tetragonal Ba$_{2}$SrTi$_{3}$O$_{9}$ in No. 123, -0.5% uniaxial strain along [001] | r2SCAN meta-GGA | V/N: 12.4 Å3/atom
TiAlN2 in P3m1 | DFT (PBEsol) | near-Fermi-level density of states (DOS, window half-width ≈ 0.4 eV): 0.353 states/eV per atom | spin polarization P close to the Fermi level: 0.20 % | largest on-site spin moment: 0.292 Bohr magnetons